First-principles data

DFT-r2SCAN gives RhCo₄Nb (F-43m, No. 216) (remark: metallic, and in good metals electrons carry most of the heat) a ratio of bulk to shear moduli (K/G) of 2.74, a compressional wave velocity of 5.88 km s⁻¹, a v_t of 2.91 km s⁻¹, an average elastic wave velocity v_m of 3.27 km s⁻¹, a θ_D of 420 K and a minimal lattice thermal conductivity (k_min) of 1.2 W/mK.

r2SCAN+rVV10 predicts that La₆AsP₄ (Cmcm, No. 63) has a 11 component of the elastic stiffness tensor in Voigt notation of 124 GPa, a 12 component of the elastic stiffness tensor in Voigt notation of 51.0 GPa, a 13 component of the elastic stiffness tensor in Voigt notation of 36.2 GPa, a 22 component of the elastic stiffness tensor in Voigt notation of 104 GPa, a 23 component of the elastic stiffness tensor in Voigt notation of 47.5 GPa and a 33 component of the elastic stiffness tensor in Voigt notation of 98.0 GPa.

r2SCAN+rVV10 predicts that Sr₂GeS₄ (P2₁/m, No. 11) has a ratio of bulk to shear moduli (K/G) of 2.11, a compressional wave velocity of 4.26 km s⁻¹, a v_t of 2.29 km s⁻¹, an average elastic wave velocity v_m of 2.56 km s⁻¹, a θ_D of 261 K and a minimal lattice thermal conductivity (k_min) of 0.58 W/mK.

r2SCAN+rVV10 predicts that ZnIO₄H (Cc, No. 9) has an electric field gradient V_zz at Zn of -4.51 ×10²¹ V/m², an EFG asymmetry (Zn) of 0.94, a Zn quadrupolar coupling magnitude of 13.3 MHz, a Zn NQR frequency ν_NQR (highest line) of 3.56 MHz, an electric field gradient V_zz at H of 4.04 ×10²¹ V/m² and an EFG asymmetry (H) of 0.03.

DFT-HSE06 gives AlFeTb₃S₇ (P6₃, No. 173) (remark: 4f levels left out) a calculated band-gap energy of 2.49 eV.

r2SCAN+U gives Nb₂CuLaO₇Cl (Pbam, No. 55) a VBM offset between the two spin channels of 0.29 eV and an energy separation between the spin-up and spin-down conduction band minima of 0.44 eV.

DFT-r2SCAN gives OsAgBa₂O₆ (I4/m, No. 87) an in-plane (ab) electron effective mass of 3.8 m0 and an effective mass of electrons along the crystallographic c axis of 3.4 m0.

r2SCAN+rVV10 predicts that CeLa₂Cs₂Se₆ (C2/m, No. 12) has a closest Ce–Se contact distance of 2.86 Å, a closest La–Se contact distance of 3.01 Å and a closest Cs–Se contact distance of 3.62 Å.

DFT-r2SCAN gives GaTiZr (P6₃/mmc, No. 194) a Fermi-level density of states of 0.85 per eV per atom.

DFT-r2SCAN predicts that Cr₄LaC₄ (I4/m, No. 87) has a ρ × λ (worst axis) of 35.8 ×10⁻¹⁶ Ω m².

DFT-r2SCAN predicts that CuNi₂Hf₂ (P4/mbm, No. 127) has a calculated band-gap energy of 0.00 eV.

DFT-r2SCAN predicts that AlZnY₂ (Fm-3m, No. 225) has a K_0 of 66 GPa.

DFT-r2SCAN gives La3Pt (Pnma) a 11 component of the elastic stiffness tensor in Voigt notation of 72.5 GPa, a 12 component of the elastic stiffness tensor in Voigt notation of 23.0 GPa, a 13 component of the elastic stiffness tensor in Voigt notation of 31.9 GPa, a 22 component of the elastic stiffness tensor in Voigt notation of 56.4 GPa, a 23 component of the elastic stiffness tensor in Voigt notation of 28.8 GPa and a 33 component of the elastic stiffness tensor in Voigt notation of 57.0 GPa.

r2SCAN+rVV10 shifted to the HSE06 gap predicts that C₁₈H₂₀Au₂N₈ (P-1, No. 2) has a static refractive index n(0) of 1.83, a clamped-ion dielectric permittivity ε(∞) of 3.34, an index of refraction at 589 nm of 1.88, a Δn (long-wavelength limit) of 0.319, a 589 nm birefringence of 0.347 and a V_d of 23.

DFT-r2SCAN gives AlGa₃Cu₄La₂ (P-4m2, No. 115) an imaginary part of the dielectric constant due to interband transitions at 3 eV of 9.5 and an imaginary part of the dielectric constant due to interband transitions at 5 eV of 8.4.

DFT-r2SCAN predicts that Ga₄Ru₅Zr (P4/mmm, No. 123) has a shear modulus of 96.3 GPa, an E-modulus of 251 GPa, a Poisson ratio (ν) of 0.30, a mass per unit volume of 10.2 g/cm³, a bulk modulus −V(∂P/∂V) of 214 GPa and a universal anisotropic index of 0.02.

DFT-r2SCAN gives Rh₄Mg₃La (P4/mmm, No. 123) a width of the hyperbolic region of 0.00 eV and a mean imaginary part of the interband dielectric function from 800 to 2500 nm of 35.

r2SCAN+rVV10 shifted to the HSE06 gap predicts that BeBiCsCl₆ (P3, No. 143) has a direct-transition absorption onset at α = 1 × 10⁴ cm⁻¹ of 5.19 eV, a calculated onset energy in excess of the band gap E_g of 0.18 eV, a direct-transition absorption onset at α = 10 × 10⁴ cm⁻¹ of 5.29 eV, a direct contribution to the absorption coefficient at 589 nm of 0.00 per μm and a limiting efficiency of a 0.5-micrometre-thick solar cell based on the direct absorption spectrum of 0.0 %.

r2SCAN shifted to the HSE06 gap predicts that Cu₂Na₂PoO₆ (C2/m, No. 12) has a calculated onset energy in excess of the band gap E_g of 0.28 eV, a direct-transition absorption onset at α = 10 × 10⁴ cm⁻¹ of 3.12 eV, a direct contribution to the absorption coefficient at 589 nm of 0.00 per μm and a limiting efficiency of a 0.5-micrometre-thick solar cell based on the direct absorption spectrum of 10.6 %.

DFT-r2SCAN predicts that SrPF (Cmcm, No. 63) has an electric field gradient V_zz at Sr of 0.67 ×10²¹ V/m², an EFG asymmetry (Sr) of 0.03, a Sr quadrupolar coupling magnitude of 4.97 MHz, a Sr NQR frequency ν_NQR (highest line) of 0.828 MHz, an electric field gradient V_zz at P of 10.6 ×10²¹ V/m² and an EFG asymmetry (P) of 0.07.

r2SCAN+U gives NiLa₄O₈ (Cmmm, No. 65) a CBM effective mass of 3.50 m0.

r2SCAN+rVV10 gives C₂₂H₁₄Br₂O₂ (P-1, No. 2) a number of electrons in occupied 2p states per C atom of 2.7, a band center ε_2p − E_VBM of occupied C states of -5.49 eV, a number of electrons in occupied 1s states per H atom of 0.7, a band center ε_1s − E_VBM of occupied H states of -6.21 eV, a number of electrons in occupied 2p states per O atom of 4.4 and a band center ε_2p − E_VBM of occupied O states of -4.78 eV.

DFT-r2SCAN predicts that Ni₈Fe₄Y (I4/mmm, No. 139) has a ρ × λ (worst axis) of 13.3 ×10⁻¹⁶ Ω m² and a spin polarization P of the electric current of 59 %.

r2SCAN+rVV10 predicts that La8Sb3Te4Se (R-3m) has a number of electrons in occupied 5d states per La atom of 2.1, a number of electrons in occupied 4f states per La atom of 0.2, a DOS-weighted average of E − E_F over occupied La 4f states of -2.05 eV, a number of electrons in occupied 5s states per Sb atom of 1.5, a DOS-weighted average of E − E_F over occupied Sb 5s states of -9.35 eV and a number of electrons in occupied 5p states per Sb atom of 3.7.

r2SCAN+U predicts that Ti₅Ca₃O₁₂ (C2/c, No. 15) has a CBM effective mass of 6.80 m0.

r2SCAN+rVV10 predicts that CaHAt₂ (P-1, No. 2) has an E_hull of 22 meV per atom, a mass per unit volume of 5.42 g/cm³ and an energy of formation including the spin-orbit interaction of -1.053 eV atom⁻¹.

r2SCAN+rVV10 shifted to the HSE06 gap gives K3LuAs2 (Ibam) a static refractive index n(0) of 2.33, a clamped-ion dielectric permittivity ε(∞) of 5.45, an index of refraction at 589 nm of 2.71, a Δn (long-wavelength limit) of 0.128, a 589 nm birefringence of 0.197 and a direct-transition absorption onset at α = 1 × 10⁴ cm⁻¹ of 2.35 eV.

r2SCAN+U predicts that TaCrO₄ (Cmmm, No. 65) has an avg. spin mag. moment per Cr (own + induced) of 3 Bohr magnetons.

DFT-r2SCAN gives Nb₄TaC₅ (Immm, No. 71) an electric field gradient V_zz at Ta of 2.46 ×10²¹ V/m², an EFG asymmetry (Ta) of 0.05, a Ta quadrupolar coupling magnitude of 188 MHz and a Ta NQR frequency ν_NQR (highest line) of 40.4 MHz.

DFT-r2SCAN predicts that NbSi (Cmcm, No. 63) has a K_0 of 196 GPa.

r2SCAN+rVV10 predicts that BiSn₂In (P4/mmm, No. 123) has a 450 nm reflectance of 79 %, a 550 nm reflectance of 79 %, a 633 nm reflectance of 80 % and a 650 nm reflectance of 81 %.

DFT-HSE06 gives VSbF₁₀ (P-1, No. 2) a calculated smallest valence-to-conduction band separation at the same k-point of 4.59 eV, a calculated band gap with SOC of 4.59 eV and a calculated spin-orbit-corrected direct band-gap energy of 4.59 eV.